As measured, GaSb (F-43m) has a longitudinal speed of sound of 4.3 km/s, a transverse speed of sound of 2.52 km/s and a Debye temperature of 266 K (referred to 0 K). As measured, GaSb (sphalerite, F-43m) has a Vickers hardness of 4.2 GPa. As measured, GaSb (zincblende, F-43m) has a Poisson's ratio of 0.31. 2H-gallium(III) antimonide was studied in AM05 (remark: doubtful), where its elastic stiffness c44 equals 23.20 GPa, its Poisson's ratio ν_H in the Hill approximation equals 0.239, its Vickers hardness (empirical model) equals 4.401 GPa, its isotropic aggregate V_P equals 3.918 km/s, its isotropic aggregate V_S equals 2.294 km/s and its Debye temperature from elastic constants equals 247.3 K.